Calculated properties

optB88-vdW//r2SCAN+rVV10 predicts that tetrakis(dimethylamido)hafnium adsorbed on a full inhibitor layer of acetic acid (bound by AcOH + OH* → C2H3O2* + H2O; 4.1 per nm²) on amorphous MoO₃ slab with a surface OH density of 4.1 per nm², modeling the native oxide on molybdenum (1.46 nm² supercell) (remark: not checked against measurements; a structure isn't fully relaxed; includes a rearrangement of the surface; one patch of a glass that a learned potential made; the reference layer relaxed to a lower form) has an energy of molecular adsorption, with negative values meaning bound of -1.50 eV. r2SCAN+rVV10 gives a free-standing (110) film of 10 cation layers cut from rock salt (Fm-3m) GaN (bare) (remark: not checked against measurements; it may have no barrier to the lower form; only metastable) a cation-plane spacing d(1–2), numbered from the outermost plane, mean of top and bottom of 1.294 Å, a cation-plane spacing d(2–3), numbered from the outermost plane, mean of top and bottom of 1.640 Å, a cation-plane spacing d(3–4), numbered from the outermost plane, mean of top and bottom of 1.423 Å, a cation-plane spacing d(4–5), numbered from the outermost plane, mean of top and bottom of 1.535 Å and a cation-plane spacing d(5–6), numbered from the outermost plane, mean of top and bottom of 1.455 Å. LDA gives rutile-type TiO₂ with 1 Si substituted for Ti per 8 formula units ((110) film coherently strained to MoO₂, space group Cm, ideal rutile axes with a ≤ b, single domain, constant strain, T = 0 K) (remark: the same calculation in r2SCAN+rVV10 missed its lab check; for one orientation of the dopants; the cell is polar, so this may be a frozen ferroelectric's response; undoped rutile TiO2 comes out much too soft) a secant permittivity along the film normal between ±1 MV/cm of 60.2, a field-induced polarization perpendicular to the film at 1 MV/cm of 5.24 μC/cm² and an out-of-plane energy storage density at 1 MV/cm of 2.59 J/cm³. r2SCAN+rVV10//rev-vdW-DF2 gives the reaction MoF6* → MoF5* + F* on Mo(110) precovered with 7.1 F per nm² (1.12 nm² cell) (remark: the same calculation in rev-vdW-DF2 missed its lab check on clean surfaces' barriers; the layer rearranges into a higher form than its reference, and a lower one may exist; an adsorbed state may be short-lived; no saddle, as the path falls straight to the products; further bonds break past the saddle; the top lies below the separated reactants or products) a maximum energy along the proposed reaction path, relative to the adsorbed reactant of -0.03 eV. PBE0-D3(BJ) on r2SCAN+rVV10 geometries predicts that one CH4 molecule in amorphous Si₃₆O₇₅H₆ cell representing SiO₂ with one OH per six silicon atoms (single-cell bottleneck in a ring containing 10 silicon and 10 oxygen atoms, center-to-nearest-atom distance 2.37 Å in the pristine glass, closest approach 2.02 Å between H and O) (remark: not checked against measurements; the glass is a bond-switching model) has an overall permeation barrier along the optimal minimum-energy path (MEP) through the glass, referenced to the isolated gas species of 0.79 eV and an activation energy for diffusion, from the most stable site to the top of the easiest path through the glass of 1.16 eV. LAK gives intermetallic Lu₃NiGa₅ in P-62m (after r2SCAN structural relaxation) a ballistic-limit conductance per cross-sectional area, current crossing the (0001) plane of 0.258 ×10¹⁵ S/m², a ballistic-limit conductance per cross-sectional area, current crossing the (10-10) plane of 0.254 ×10¹⁵ S/m², a ballistic-limit conductance per cross-sectional area, current crossing the (11-20) plane of 0.248 ×10¹⁵ S/m² and a ballistic-limit conductance per cross-sectional area, current crossing the (10-11) plane of 0.275 ×10¹⁵ S/m². rev-vdW-DF2 predicts that Ti(CH₃NCH₂) on the mixed silicon/titanium-terminated Ti₅Si₃ (0001) surface has a shortest adsorbate-to-substrate Ti–Si bond distance of 2.52 Å, a d_min(Ti_ads-Ti_surf) of 2.58 Å, a shortest adsorbate-to-substrate C–Ti bond distance of 2.28 Å, a shortest adsorbate-to-substrate H–Ti bond distance of 2.13 Å, a shortest adsorbate-to-substrate N–Ti bond distance of 2.12 Å and a longest C-H bond length in the adsorbate of 1.13 Å. rev-vdW-DF2 predicts that the elementary step cyclo[CCH(O)CH₂CH₂CCHCH₂CH]* + O* -> cyclo[CCH(O)CH₂CH₂CCHCHCH]* + OH* on the Rh(211) surface (remark: not checked against measurements) has a surface reaction energy ΔE, each adsorbate in its own cell of -0.75 eV. HSE06 on r2SCAN geometries gives an O atom (bonded to 2 In and 1 Zn; 2.90 Å from the defect) at interstitial H (charge -1; as H on metal; nearest metals Zn at 1.6 Å, In at 2.1 Å, Zn at 2.1 Å, Ga at 3.0 Å and In at 3.2 Å) in low-density a-InGaZnO₄ (ρ = 4.75 g/cm³) (remark: such values missed their lab check; a learned potential made the glass; usually not the lowest form at this charge) an electric quadrupole coupling constant C_Q of the O-17 nucleus of -5.78 MHz. scalar-relativistic Hartree-Fock predicts that the H + As system (two neutral atoms in free space) (lowest electronic state obtained, classical binary collision, repulsive part of the potential only, energy in the centre-of-mass frame) (remark: not checked against measurements) has a diffusion cross section at 100 eV of 0.897 Å², a diffusion cross section at 300 eV of 0.383 Å², a diffusion cross section at 1000 eV of 0.135 Å² and a diffusion cross section at 3000 eV of 0.0427 Å². scalar-relativistic r2SCAN predicts that the P + Sc system (two neutral atoms in free space) (lowest electronic state found, unrestricted calculation) has a Nα − Nβ at R = 1.8 Å of 0.00 and a Nα − Nβ at R = 2 Å of 0.00. r2SCAN on r2SCAN+rVV10 geometries gives a hydroxylated m-ZrO₂(-111) slab with 4.5 bridge-bonded OH per nm² of surface an optical dielectric constant ε∞ at the center of a thin slab, perpendicular to the surface of 4.9. r2SCAN+rVV10 predicts that Ta(NtBu)(NEt2)3 adsorbed on hydroxylated monoclinic HfO2(-111), with 2.3 terminal OH, 2.3 bridging OH and 2.3 H2O per nm² (0.57 intact molecules per nm²) has a surface deformation energy of 0.33 eV, an adsorbate deformation energy of 0.20 eV, a ΔE_int of the deformed adsorbate and slab of -1.86 eV and a nonlocal correlation contribution to the adsorption energy (dispersion) of -0.93 eV. harmonic transition-state theory on r2SCAN+rVV10//rev-vdW-DF2 gives the Langmuir–Hinshelwood step Si₂H₆* + Cl* → SiH₃SiH₂* + HCl* on the Si termination of RhSi(011) (structure type MnP, lattice constants b < a < c) (remark: the same calculation in rev-vdW-DF2 missed its lab check on barriers; an adsorbate has partly split; further bonds break past the saddle) a log10 of the reverse rate constant in s⁻¹ at 300 °C, per site at unit coverages of 5.0. r2SCAN+rVV10 gives the band of the rock of CH3 bonded to Si (the 2nd highest in wavenumber of 3 such; 2 modes per cell) at the reacting site after the step Si-H* + SiMe3(NMe2) → Si-SiMe3* + HNMe2 on 4H-SiC(0001) with each surface Si atom singly terminated by hydrogen (cell area 1.0 nm²) (remark: the product may have lower forms) a relative weight of the specified vibration in the band of 74 %. PBEsol on r2SCAN+rVV10 geometries gives a free-standing (110) film of 8 cation layers cut from rutile (P42/mnm) TiO2 (bare) (remark: not checked against measurements; these methods wrongly put other TiO2 phases below rutile) a relative energy E_rel (bulk P42/mnm rutile = 0) of 84.3 meV per cation.